When Ru(Me-amd)2(CO) adsorbed on Al/Ru-terminated RuAl(110) (Me-amd: N,N'-dimethylacetamidinate) is calculated with rev-vdW-DF2, the longest C–N bond in the adsorbed species is 1.48 angstrom, the largest C-C bond length inside the adsorbate is 1.52 angstrom, the intramolecular Ru–C bond length of the adsorbed species is 1.97 angstrom and the intramolecular C–O bond length of the adsorbed species is 1.20 angstrom.